trigonal Ti2Hf3WC3 (titanium hafnium tungsten carbide) (P3m1) was studied in PBEsol, where its electronic DOS in a window of about ±0.2 eV centered on the Fermi energy equals 0.766 states/eV per atom, its modulus of rigidity (Hill average) equals 78.52 GPa, its isotropic Young's modulus in the Voigt–Reuss–Hill (VRH) scheme equals 202.5 GPa, its elastic modulus C11 equals 349.1 GPa, its elastic modulus C12 equals 69.85 GPa and its elastic modulus C13 equals 76.20 GPa.